{"compound": "Y/Mo co-substituted Hf0.5Zr0.5O2 (monoclinic, P21/c) with cation fractions of 12.5% and 6.25%, respectively", "system": "σ = 0, single SQS configuration, Hf13Zr13Y4Mo2O64", "method": "PBEsol", "remark": "not checked against measurements", "one third of the trace of the optical dielectric tensor": 5.33}
{"compound": "tetragonal (P42/nmc) ZrO2 with La on 12.5% of the cation sites and W on 6.25% of the cation sites", "system": "stress-free, one quasi-random Zr26La4W2O64 cell", "method": "r2SCAN+rVV10", "remark": "not checked against measurements; the tetragonal cell is distorted, and is tetragonal only on average; the cell is held, and may deform if free", "one third of the trace of the optical dielectric tensor": 5.07}